First-principles data

- tetragonal Ti6CN2 (space group No. 136), phosphorus on the nitrogen site (P_N), on 1 of 8 sublattice sites: r2SCAN substitution energy E_sub 2.98 eV
- tetragonal Ca2Pd3AuAl4 (space group No. 115), zirconium on the calcium site (Zr_Ca), on 1 of 8 sublattice sites: HSE06 (remark: doubtful: it includes the strain energy of another functional's geometry) substitution energy E_sub 0.58 eV
- MgB4 (space group Pnma), Ta substituting for Mg, 1 in 8: r2SCAN substitution energy E_sub 2.79 eV
- rhombohedral Zn2SbNi3O8 (space group No. 166), indium on the zinc site (In_Zn), on 1 of 4 sublattice sites: r2SCAN (remark: not the ground state) substitution energy E_sub -0.25 eV
- monoclinic Y6ZnTe3S2 (space group No. 12), phosphorus on the tellurium site (P_Te) (site 1 of 2), on 1 of 9 sublattice sites: HSE06 substitution energy E_sub -0.27 eV
- tetragonal GaAl3As4 (space group No. 121), mercury on the aluminum site (Hg_Al) (site 1 of 2), on 1 of 12 sublattice sites: optB88-vdW (remark: doubtful: it includes the strain energy of another functional's geometry) substitution energy E_sub 2.21 eV
- MnN (space group Fm-3m), Cl substituting for N, 1 in 16: r2SCAN (remark: not the ground state; doubtful: it includes the strain energy of another functional's geometry) substitution energy E_sub 2.73 eV
- tetragonal BaNb7O9 (space group No. 123), selenium on the oxygen site (Se_O) (site 1 of 4), on 1 of 18 sublattice sites: r2SCAN substitution energy E_sub 4.42 eV
- Ba2CoPtO6 (space group Fm-3m), Cd substituting for Co, 1 in 4: r2SCAN+rVV10 (remark: not the ground state; doubtful: the run may have ended in a false, metastable or unconverged electronic or spin state) substitution energy E_sub 1.14 eV
- orthorhombic TaNbCo3Cu (space group No. 38), tungsten on the tantalum site (W_Ta), on 1 of 6 sublattice sites: r2SCAN+SOC (remark: doubtful: it includes the strain energy of another functional's geometry) substitution energy E_sub 0.69 eV
- cubic ScAu2Zn (space group No. 225), yttrium on the scandium site (Y_Sc), on 1 of 8 sublattice sites: PET-MAD-S 1.6 (machine-learned potential) substitution energy E_sub -0.01 eV
- monoclinic InAl3N4 (space group No. 4), carbon on the nitrogen site (C_N) (site 1 of 4), on 1 of 16 sublattice sites: HSE06 substitution energy E_sub 4.66 eV